When hexagonal HO₁₃P₃Sr₅ (space group P6₃) is calculated with DFT-r2SCAN, the formation energy is -3.1 eV/atom.
When PaBrCl3 (space group C2/m) is calculated with r2SCAN+rVV10, the formation energy is -2.1 eV/atom.
When orthorhombic CrRu₆Sc₅ (space group Immm) is calculated with DFT-r2SCAN, the formation energy is -0.4 eV/atom.
We ran DFT-r2SCAN on rhombohedral Na₄S₈ScY₃ (space group R-3m) and found that its formation energy is -2.1 eV/atom.
We ran DFT-r2SCAN on NiRh2Ir (space group P4mm) and found that its formation energy is 0.0 eV/atom.
When monoclinic AuBiMgTe₃ (space group P2₁/m) is calculated with r2SCAN+rVV10, the formation energy is -0.4 eV/atom.
When tetragonal Ge₂SnY₂ (space group P4/mbm) is calculated with DFT-r2SCAN, the formation energy is -0.8 eV/atom.
We ran r2SCAN+rVV10 on Y3Sc3RuBi2 (space group P-62m) and found that its formation energy is -0.7 eV/atom.
We ran r2SCAN+rVV10 on monoclinic AgAmBaS₃ (space group C2/m) and found that its formation energy is -1.7 eV/atom.
When monoclinic KO₄Pu (space group C2/c) is calculated with r2SCAN+U, the formation energy is -2.3 eV/atom.
We ran DFT-r2SCAN on monoclinic CaMg₃Sn₂ (space group C2/m) and found that its formation energy is -0.3 eV/atom.
When YCr2S4 (space group Imma) is calculated with DFT-r2SCAN, the formation energy is -1.4 eV/atom.
We ran DFT-r2SCAN on rhombohedral BaC₂K₂O₆ (space group R-3m) and found that its formation energy is -2.1 eV/atom.
When tetragonal FePd₆Te (space group P4/mmm) is calculated with DFT-r2SCAN, the formation energy is -0.2 eV/atom.
We ran DFT-r2SCAN on tetragonal AgAu₄CuPd₂ (space group P4/mmm) and found that its formation energy is -0.1 eV/atom.
We ran r2SCAN+U+rVV10 on monoclinic Br₂Cl₆K₃W (space group C2/m) and found that its formation energy is -1.5 eV/atom.